First-principles data

C14H10Br2CuN4 in No. 14
functional: r²SCAN+rVV10
hole eff. mass (19° from bc-plane normal): 7.0 m_e
hole effective mass along the b axis: 13 m_e
m* of holes at 19° from the c-axis: 16 m_e

Ti(TeO3)2 in No. 14
functional: DFT (r2SCAN)
VB1–VB2 splitting: 0.00 eV

Sc2RuSi2 in No. 127
functional: DFT (r2SCAN)
CIE L*: 74
CIELAB red-green coordinate a*: 2
b*: -4
C* value in CIELAB color space: 4

CaSc2Zr3N6 in No. 12
functional: DFT (r2SCAN)
ωp: 5.01 eV
vF,rms: 7.69 ×10⁵ m/s
product of resistivity and mean free path: 15.5 ×10⁻¹⁶ Ω m²
minimum plasma frequency: 4.81 eV
highest plasma frequency ωp in any direction: 5.14 eV
ρλ product along the best axis: 14.4 ×10⁻¹⁶ Ω m²

KYGeCl6 in No. 163
functional: r²SCAN+rVV10
mean Bader effective charge QB of K: 0.88 e
mean Bader effective charge QB of Y: 2.18 e
mean Bader effective charge QB of Ge: 1.20 e
mean Bader effective charge QB of Cl: -0.71 e

UAu2In in Fm-3m
functional: DFT (r2SCAN)
size of the spin moment per uranium atom with spin-orbit interaction included: 2.29 Bohr magnetons

La2PdP2 in P63/mmc
functional: DFT (r2SCAN)
dNN(Pd–P): 2.47 Å
dNN(La–P): 3.03 Å

Sr2Co(BO3)2 in No. 12
functional: r²SCAN+U
bulk modulus K: 111 GPa

Hf4NiPt in No. 97
functional: DFT (r2SCAN)
bulk modulus K: 151 GPa

FeRh4Zn2Ge in P4/mmm
functional: DFT (r2SCAN)
net magnetization: 0.57 μ_B/atom

pyrochlore Nd2Pt2O7
functional: DFT (r2SCAN)
bulk modulus divided by modulus of rigidity: 2.27
compressional wave velocity: 5.88 km/s
S-wave velocity VS: 3.10 km/s
average sound speed v_avg: 3.46 km/s
Debye characteristic temperature: 440 K
minimal lattice thermal conductivity (k_min): 1.2 W/m·K

LaY3Bi4 in Cmmm
functional: r²SCAN+rVV10
imaginary part of the dielectric constant due to interband transitions at 3 eV: 13
imaginary part of the dielectric constant due to interband transitions at 5 eV: 8.6